SrHfO2 (space group R3m) by MACE-MPA-0 (machine-learned potential) => elastic modulus C<sub>44</sub> 26.73 GPa, ν<sub>H</sub> 0.354, longitudinal wave velocity of the polycrystalline aggregate 3.842 km s⁻¹, speed of sound (shear waves, polycrystal) 1.824 km s⁻¹, θ<sub>D</sub> from the mean sound velocity 233.3 K
Na6Se5O (space group P3) by MACE-MPA-0 (machine-learned potential) (remark: doubtful) => incompressibility 20 GPa